Calculated properties

bismuth-doped 4H-SiC (P6_3mc) with [Bi_Si] = 3.8×10²⁰ cm⁻³ (0.781% of that sublattice), periodic array of neutral dopants, site beside 4 C (quasi-cubic), at the undoped r2SCAN lattice, site symmetry 3m, no spin-orbit coupling
functional: TASK on r2SCAN geometries
remark: not checked against measurements; another form is close in energy, and other methods may prefer it
calculated mean position of the majority-spin Bi s level in the band gap with respect to the valence band top: 2.62 eV
calculated E − E_V at the bottom of the majority-spin Bi s gap level: 2.38 eV
calculated E_top of the majority-spin Bi s gap level − E_VBM: 2.74 eV
occupation of the Bi s level in the gap, majority spin: 91 %
majority-spin Bi s gap-level weight on Bi: 31 %